DFT results

Q: What does LDA give for Ti3VC2P2 in P-3m1 (remark: doubtful: it includes the strain energy of another functional's geometry)?
A: The enthalpy of formation is -1.04 eV atom⁻¹.